Computed values

[PET-OMAD-S (machine-learned potential)] BiK2S4Y in P2/m, uniaxial [100] strain of +1.5% (remark: without LO-TO splitting): highest zone-center phonon = 259 cm⁻¹
[MGGAC] GaNiTa in F-43m: calculated band gap = 0.42 eV
[PET-OMAD-S (machine-learned potential)] CdNa2Te2 in P3m1: elastic constant C44 = 10.07 GPa, Poisson's ratio (Hill average) = 0.299, longitudinal speed of sound in a polycrystal = 2.849 km/s, transverse speed of sound in a polycrystal = 1.526 km/s, elastic Debye temperature = 163.3 K
[PBEsol+DMFT] MoO6TaV2 in R3, pressure: 2.5 GPa: largest lasting moment of a d shell in the paramagnet = 2.723 μB, largest instantaneous moment of a d shell = 2.867 μB
[r2SCAN+SOC] AgAuGa2Zr8 in P422: formation energy = -0.37 eV per atom
[DFT (LDA)] CuHfZr2 in P4/mmm: elastic Debye temperature = 289.0 K
[r2SCAN0] C3Si2Ti in I-4m2, uniaxial [001] strain of -0.75%: calculated band gap = 2.57 eV
[Stillinger-Weber (force field)] ordered Hg0.5Zn0.5Se in P-4m2, pressure: 3 GPa: volume = 24.1 Å³ per atom
[hybrid DFT (HSE06)] In4IrRh3 in Im-3m: calculated band gap = 0.00 eV
[PET-OMat-S (machine-learned potential)] AgAlTa in P4/nmm: shear modulus (Hill average) = 37.51 GPa, Young's modulus (Hill average) = 101.5 GPa, elastic constant C11 = 147.5 GPa, elastic constant C12 = 126.5 GPa, elastic constant C13 = 84.83 GPa, elastic constant C33 = 151.9 GPa
[hybrid DFT (HSE06)] F2LiMn3S4 in P-3m1, uniaxial [11-20] strain of -1%: calculated band gap = 0.00 eV
[PBE0] NOSb in Cc: calculated band gap = 3.48 eV
[hybrid DFT (HSE06)] BaSrAuSb in F-43m: bulk modulus = 35 GPa
[MACE-MPA-0 (machine-learned potential)] Ag3As11 in Cm, (001)-plane biaxial strain: +2%: energy relative to the unstrained cell = 3.426 meV/atom
[hybrid DFT (HSE06)] lithium niobate-type magnesium titanium trioxide: calculated band gap = 5.10 eV; vs lab value: MgTiO3 (geikielite, R-3): band gap 3.7 eV
[optB86b-vdW] GeIn2Ni3 in P6/mmm, (11-20)-plane biaxial strain: -0.8%: calculated band gap = 0.00 eV
[BLYP] Ag3InLa2 in Cm: density of states within about 0.2 eV of the Fermi level = 0.759 states/eV per atom
[HSE06+BSE] CdF6LaRb in P312 (remark: doubtful): binding energy of the lowest direct exciton = 1.946 eV, energy of the lowest bright exciton = 5.206 eV, refractive index at 589 nm with excitons = 1.498
[TM] Al2AsIn2P3 in R3m: volume = 23.3 Å³ per atom
[DFT (PBEsol)] H3PdRb in P6_3/mmc: bulk modulus = 27 GPa
[vdW-DF-cx] L12 GePt3 in Pm-3m (remark: without LO-TO splitting): highest zone-center phonon = 181 cm⁻¹
[DFT (r2SCAN)] RuV4W in P4/mmm: lattice constant a = 2.999 Å, lattice constant c = 9.078 Å, density = 9.940 g/cm³, mean distance to the nearest neighbour = 2.597 Å, mean distance from V to its 14 nearest neighbours = 2.776 Å
[PET-MAD-S 1.6 (machine-learned potential)] FrO4Rb2Ta in I-42m (remark: without LO-TO splitting): highest zone-center phonon = 834 cm⁻¹
[DFT (PBEsol)] MoRuV2 in P4/mmm: formation energy = -0.26 eV per atom
[optB88-vdW+U] CaO2Pb in Pnma, pressure: 8 GPa: calculated band gap = 1.99 eV
[DFT (r2SCAN)] CaO3Pd in R-3 (remark: without LO-TO splitting): highest zone-center phonon = 646 cm⁻¹
[DFT (r2SCAN)] AlGa3O10Si2 in Pnn2: volume = 11.4 Å³ per atom
[DFT (r2SCAN)] HgLuO2Y in I4mm: lowest optical phonon at the zone centre (negative if imaginary) = 63.73 cm⁻¹
[vdW-DF3-opt1] CuPtW in I4mm: density of states within about 0.2 eV of the Fermi level = 0.496 states/eV per atom, mean Fermi velocity = 4.691 10⁵ m/s
[DFT (PBEsol)] BBa3O3Sb in P6_3/mmc: volume = 24.0 Å³ per atom
[DFT (r2SCAN)] Y3AlN4 in R3m (remark: without LO-TO splitting): highest zone-center phonon = 754 cm⁻¹
[DFT (PBEsol)] InO7SbY2 in Ama2: transverse speed of sound in a polycrystal = 3.609 km/s, elastic Debye temperature = 512.4 K